Simulation summary

Q: What does r2SCAN give for rhombohedral ScIn2AlO6 (scandium indium aluminum oxide) [R3, #146]?
A: The highest phonon frequency is 706 cm-1, the highest longitudinal phonon frequency at gamma is 706 cm-1, the mean phonon frequency is 372 cm-1, the Debye temperature of the mean phonon frequency is 714 K, the widest phonon gap is 25 cm-1 and the zero point energy is 69.3 meV/atom.

Task: estimate the r²SCAN+U result for cubic In2V2O7 (indium vanadium oxide) [Fd-3m, #227].
Answer: net moment 0.18 μB per atom